DFT results

crystal	space group	system	functional	remark	result
ZnCd5Se5Te	P3	neutral Cd vacancy defect (Vac_Cd) (site 1 of 3), relative to the pure elements, supercell of 36 atoms	r2SCAN+rVV10	-	E_f 3.32 eV
potassium dititanate	C2/m	(010) face, slab thickness = 5.7 Å	r2SCAN+D3(BJ)-ATM	-	IP 5.63 eV
InCuAgAu	P3m1	-	SevenNet-0 (machine-learned potential)	without LO-TO splitting	highest-frequency Γ mode without LO–TO splitting 192 cm-1
Zn2Sr	P6/mmm	-	r2SCAN	-	unit-cell parameter a 4.491 Å; lattice parameter c 4.302 Å; ρ 4.826 g/cm^3; average nearest-neighbour interatomic distance 2.852 Å; closest atom–atom distance 2.593 Å
Al8Pt3Ru5	Pm-3m	-	v2-sregTM	-	n(193 nm) 2.475; k at 193 nm 1.430
CuLaS2	Pnma	(100) face, slab thickness = 21.5 Å	vdW-DF-C09	-	IP 5.11 eV
Sn3Ge4	Cm	neutral Sn vacancy (site 1 of 6), 42-atom cell	PBEsol	doubtful: it relaxed to a cell whose proportions differ from the given one's by over 8%	density of states within about 0.4 eV of the Fermi energy 0.216 states/eV per atom
ZrTiSnS6	R3	sheet, 2 layers	HISS	doubtful: the cells may differ in a second way, such as a distortion that only some of them made, so their differences needn't come from the stated change	IP 7.56 eV
SrScCuTe3	P21/m	-	PET-OMAD-S (machine-learned potential)	-	shear modulus (VRH average) 22.57 GPa; Hill-averaged Young's modulus 57.09 GPa; Poisson's ratio ν_H in the Hill approximation 0.265; polycrystalline P-wave velocity 3.500 km s⁻¹; polycrystalline transverse sound velocity 1.980 km s⁻¹; θ_D from the mean sound velocity 216.3 K
BiAs3	R-3m	(0001) face, slab thickness = 7.3 Å	PBEsol	doubtful	workfunction 4.46 eV
Mn2FeSi	I4/mmm	As substituting for Si, 1 in 8	MACE-MPA-0 (machine-learned potential)	-	substitution energy E_sub 1.13 eV
HfZrTa2Ge2	I4mm	neutral Zr-on-Ta antisite, 30-atom cell	r2SCAN	-	avg. 1NN radial relaxation around the defect (+ outward, − inward) 0.038 Å; maximum host-atom displacement Δr_max 0.058 Å
SnCo4Hf8Sb3	Cm	-	HSE06	doubtful: it includes the strain energy of another functional's geometry	excess enthalpy over a mechanical mixture of P21/m Hf2CoSn and P21/m Hf2CoSb 0.307 meV atom⁻¹
NiCu4	I4/m	-	rev-vdW-DF2	-	density of states within about 0.4 eV of the Fermi energy 0.485 states/eV per atom
La6PS5	C2/m	(010) face, slab thickness = 6.2 Å	PBEsol	doubtful	density of states within about 0.2 eV of the Fermi energy 0.382 states/eV per atom
calcium metavanadate	C2/m	substitutional W on the vanadium site (W_V), 1/6 substitution	PBEsol+U	-	total spin moment per cell 1.001 μ_B; largest on-site spin moment 0.517 μ_B
In2Al3P5	Cm	neutral In-on-P antisite (site 5 of 5), 30-atom cell	HSE06	-	theoretical energy of the lowest unoccupied state relative to the highest occupied state 0.395 eV; total spin moment per cell 2 μ_B; largest on-site spin moment 0.364 μ_B
AlAg4Au5	P4/mmm	substitutional Hg on the Al site (Hg_Al), 1/4 substitution	r2SCAN	-	substitution energy E_sub 1.55 eV
AgCa2TeO6	P1	neutral O vacancy defect (Vac_O) (site 2 of 6), relative to the pure elements, supercell of 30 atoms	mBEEF	doubtful: it includes the strain energy of another functional's geometry	E_f 0.33 eV
PdMnTe	R3m	substitutional vanadium on the Mn site, 1/8 substitution	r2SCAN	-	density of states within about 0.4 eV of the Fermi energy 0.155 states/eV per atom; electron spin polarization in an energy window around E_F -52.16 %; total spin moment per cell 1.992 μ_B; largest on-site spin moment 4.308 μ_B
mercury(II) selenide	Pmmn	(100) face, slab thickness = 8.7 Å	PBEsol	-	electron affinity χ 4.79 eV
gallium orthotantalate	Cmmm	substitutional N on the O site (N_O) (next to 1 Ga and 2 Ta), 1/16 substitution	rMS-RPBEl	doubtful: it includes the strain energy of another functional's geometry	substitution energy E_sub 4.61 eV
Pd4HfSc3	R-3m	(11-20) face, slab thickness = 9.3 Å	PBEsol	-	surface energy per unit area 1.39 J m-2
InCdPS	R3m	(11-20) face, slab thickness = 6.2 Å	TASK	-	electron affinity χ 3.37 eV